{"compound": "fluorinated α-phase Al2O3(1-102) with terminal F at 8.2 nm⁻² and bridging F at 8.2 nm⁻²", "system": "surface F atom (bonded to 2 Al; 1.4 Å below the adsorbate-free surface's top heavy atom) beside reacted HfCl4 (split into Cl3Hf (on F) and Cl (on Al)), adsorption density 0.82 nm⁻²", "method": "r2SCAN+rVV10", "remark": "the surface is metastable, as it has a lower form; other products may be lower", "minimum bond distance r_min(F–Al) [Å]": 1.82, "distance from F to its farthest bonded Al neighbor [Å]": 1.85}